α-cristobalite SiO₂(101) surface with 4.9 single silanol groups per nm², band of the O-H stretch of hydrogen-bonded OH bonded to Si (the higher in wavenumber of 2 such; one mode per cell) at the reacting site after the step O-H* + Hf(MeCp)2Me(OMe) → O-Hf(MeCp)2(OMe)* + CH4, A_cell = 1.6 nm²
functional: r²SCAN+rVV10
remark: not checked against measurements; the product may have lower forms
infrared intensity (per cell, field normal to the surface): 310 km/mol

Si(110) surface with all other sites capped by H, band of the scissor of SiH2 bonded to two Si (one mode per cell) at the reacting site after the step Si2H6(g) → Si2H5* + H* (at two bonded surface atoms (bare Si and bare Si)), A_cell = 1.3 nm²
functional: rev-vdW-DF2
remark: not checked against measurements; the product may have lower forms
infrared intensity (per cell, field normal to the surface): 7.7 km/mol